{"compound": "interstitial H near the interface of amorphous Al2O3 on amorphous InGaZn4O7", "system": "1.2 Å into the amorphous InGaZn4O7 from interface 1, bonded to 1 O at charge +1, bonded to 1 In at charge -1", "method": "r²SCAN", "remark": "one site in one model; shallow levels aren't counted; its depth differs with its charge", "stable charge q between the valence and conduction band edges of a-InGaZn4O7 [e]": 1}
{"compound": "substitutional Al on an Zn site with added H near the amorphous HfO2/amorphous InGaZn4O7 interface", "system": "z = 6.8 Å into amorphous InGaZn4O7, with z = 0 at interface 1", "method": "r²SCAN", "remark": "one site in one model; shallow levels aren't counted", "stable charge q between the valence and conduction band edges of a-InGaZn4O7 [e]": 2}